Simulation summary

CrIr₃ in P6₃/mmc, (0001) slab by RPBE → H adsorption energy (RPBE) -0.49 eV, RPBE adsorption energy of OH 0.05 eV, E_ads(H) − E_ads(OH) (RPBE) -0.54 eV
Zr₂AgH₃ in P4/mmm, (001) slab by RPBE → H adsorption energy (RPBE) -0.10 eV, N adsorption energy (RPBE) -0.73 eV, hydrogen adsorption energy minus nitrogen adsorption energy calculated with the RPBE functional 0.63 eV